DFT results

Formula	Space group	System	Functional	Remark	Result	expt.
Pr₂Zr₃O₈Br₂(110) slab	Pbcn	-	r2SCAN	-	surface energy per unit area 0.46 J/m2	-
fergusonite lutetium orthoniobate	C2/c	Si incorporated on the Nb sublattice (Si(Nb))	the study of a defect (r2SCAN, along one configuration coordinate)	-	full width at half-maximum (FWHM) of the defect-related PL band at 300 K 0.73 eV; HR factor of the defect 23.7	-
Cu-Al compound CuAl₅	P4/mmm	-	LDA	-	shear modulus G 34 GPa; modulus of elasticity 92 GPa	-
SmTh3N4	R-3m	-	r2SCAN	4f levels left out	computed band gap 0.00 eV	-
La₃SnO₂ (lanthanum tin oxide)	I4/mmm	-	r2SCAN	-	ρ 6.61 g cm⁻³; decomposition energy ΔE_d (compound minus competing phases) 16 meV per atom; cohesive energy 5.86 eV per atom; N(E_F) 0.35 per eV per atom	-
tr3-calcium disilicide	-	-	r2SCAN	-	compression modulus 67 GPa	-
tetragonal gadolinium orthoniobate	-	-	HSE06, on the structure from r2SCAN	-	high-frequency relative permittivity 4.26	-
Pb7Sn8NbTe16	Cm	(110) surface	r2SCAN	-	surface energy per unit area 0.32 J/m2	-
wurtzite cadmium(II) selenide	-	-	DD-RSH-CAM with spin-orbit coupling	-	computed band gap 1.97 eV	band gap = 1.8 eV (295 K)
Mg2Rh3Si	Cmmm	(131) surface	r2SCAN	-	vacuum work function 4.28 eV	-
InSbS₂	Pm	-	r2SCAN+rVV10	-	average volume per atom 25.9 Å³ per atom	-
ordered InSb₀.₁₂₅As₀.₈₇₅	F4̄3m	Ru incorporated on the In sublattice (Ru(In))	a hydrogen-like model (on r2SCAN+rVV10's band mass)	a hydrogen-like estimate	E_C − E_D (HSE06) 0.00 eV; deepest defect level from the nearest band edge (HSE06) 0.00 eV	-